Calculated properties

Task: estimate the PBEsol result for NiCoIr2 (space group I4/mmm).
Answer: density of states within about 0.4 eV of the Fermi level 1.446 states/eV per atom, spin polarisation near the Fermi level -11.50 % and largest spin moment on one atom 0.636 μB

Task: estimate the HSEsol result for SnRuLa (space group C2/m).
Answer: density of states within about 0.4 eV of the Fermi level 0.338 states/eV per atom

Q: What does r2SCAN give for the Ge(Si) defect (site 4 of 4) in PdPt2IrSi4 (space group Pm) (with 12.5% germanium)?
A: The density of states within about 0.4 eV of the Fermi level is 0.228 states/eV per atom.

Task: estimate the HISS result for In3Pd7 (space group C2/m).
Answer: density of states within about 0.4 eV of the Fermi level 0.218 states/eV per atom

Task: estimate the r2SCAN result for PdZr2Sb3 (space group P-4m2).
Answer: density of states within about 0.4 eV of the Fermi level 0.472 states/eV per atom

Q: What does v2-sregTM give for the Br(S) defect (next to 1 Ag, 2 In and 1 Sn) in Sn2In3AgS8 (space group R3m) (1 in every 16 substituted) (remark: doubtful: the average over energy may be far from the value at the Fermi level itself, and can even change the other way)?
A: The density of states within about 0.4 eV of the Fermi level is 0.071 states/eV per atom.

Q: What does HSE06 give for In3AgAu2Y2Ca (space group Imm2)?
A: The density of states within about 0.4 eV of the Fermi level is 0.364 states/eV per atom.

Q: What does LDA give for the Au(In)^0 defect in In2Ag4Au5 (space group Pbam) (supercell of 44 atoms)?
A: The density of states within about 0.4 eV of the Fermi level is 0.286 states/eV per atom.

Q: What does LDA give for Ni2TiSi6 (space group P-3m1)?
A: The density of states within about 0.4 eV of the Fermi level is 0.393 states/eV per atom.

Task: estimate the MS-PBEl result for SnGeTe3 (space group P-31m).
Answer: density of states within about 0.4 eV of the Fermi level 0.339 states/eV per atom

Q: What does PBEsol give for the Cu(i)^0 defect in Al7Cu2Y2La (space group C2/m) (supercell of 36 atoms)?
A: The density of states within about 0.4 eV of the Fermi level is 0.387 states/eV per atom.

Q: What does r2SCAN give for the W(Si) defect in Mn5Si3-type Nb5Si3 (with 8.33% tungsten)?
A: The density of states within about 0.4 eV of the Fermi level is 0.616 states/eV per atom.

Q: What does LDA give for the Nb(Ga) defect in L21 GaCo2Fe (1 in every 8 substituted)?
A: The density of states within about 0.4 eV of the Fermi level is 0.871 states/eV per atom, the spin polarisation near the Fermi level is -46.85 %, the net spin moment of the cell is 40.38 μB and the largest spin moment on one atom is 2.742 μB.

Task: estimate the vdW-DF2 result for ZnCaBa (space group P4/nmm).
Answer: density of states within about 0.4 eV of the Fermi level 1.047 states/eV per atom

Task: estimate the PBEsol result for the V(Mn)^0 defect (site 1 of 4) in Mn13Si3 (space group Pm-3m) (supercell of 32 atoms) (remark: doubtful).
Answer: density of states within about 0.4 eV of the Fermi level 1.239 states/eV per atom, spin polarisation near the Fermi level 35.51 %, net spin moment of the cell 5.778 μB and largest spin moment on one atom 2.078 μB

Task: estimate the PBEsol result for WTi3O8 (space group C2).
Answer: density of states within about 0.4 eV of the Fermi level 0.609 states/eV per atom, spin polarisation near the Fermi level 28.22 % and largest spin moment on one atom 0.257 μB

Q: What does HSE06 give for SnPdRhHf (space group F-43m)?
A: The density of states within about 0.4 eV of the Fermi level is 0.431 states/eV per atom.

Q: What does HSE06 give for the Al(Ga) defect (9-fold site) in Ga12PtY4 (space group Im-3m) (1 in every 24 substituted)?
A: The density of states within about 0.4 eV of the Fermi level is 0.196 states/eV per atom.

Q: What does HSE12s give for Mn substituting for Cr in Zr2Cr3Si (space group P63/mmc) (1 in 18)?
A: The density of states within about 0.4 eV of the Fermi level is 0.658 states/eV per atom.

Q: What does PBEsol give for AlFe2Si (space group P4/mmm)?
A: The density of states within about 0.4 eV of the Fermi level is 0.851 states/eV per atom.

Task: estimate the rVV10 result for Sn3TiSAsSe6 (space group Pm) (middle pair).
Answer: density of states within about 0.4 eV of the Fermi level 0.291 states/eV per atom and interaction energy of the pair (negative for attraction) -0.795 eV

Task: estimate the HISS result for Ti3TaC4 (space group Pm-3m).
Answer: density of states within about 0.4 eV of the Fermi level 0.175 states/eV per atom

Q: What does r²SCAN+SOC give for the V(Zr)^0 defect in CuRh2Zr (space group P4/mmm) (supercell of 32 atoms)?
A: The density of states within about 0.4 eV of the Fermi level is 0.927 states/eV per atom.

Q: What does r²SCAN+rVV10+SOC give for the Hf(Au)^0 defect in Au2PdHf (space group Pmmn) (supercell of 32 atoms)?
A: The density of states within about 0.4 eV of the Fermi level is 0.420 states/eV per atom.